We ran HSE06 on HSE06+D3(BJ) geometries on a Mo atom (bonded to 5 S at 2.35 to 2.40 Å; 2.4 Å from the defect's centre; 3.0 Å into the monolayer MoS2 from the other interface) at an S vacancy (charge -1; spin moment 1 μB; 1.5 Å into the monolayer MoS2 from the interface) in a stack of monolayer MoS2 capped with amorphous HfO2 (remark: one small model of the interface) and found that its Mo IAO charge (ground state) is 0.35 e.